Simulation summary

Zr3RuO [#63] by r²SCAN => shear modulus of elasticity 73.9 GPa, tensile modulus 193 GPa
Sc5AlSe4 [#87] by r²SCAN => shear modulus of elasticity 50 GPa, tensile modulus 124 GPa
Sr2MnSn2O8 [#12] by r2SCAN+U => shear modulus of elasticity 50 GPa, tensile modulus 131 GPa
MgIn2SnN4 [#121] by r²SCAN => shear modulus of elasticity 59 GPa, tensile modulus 156 GPa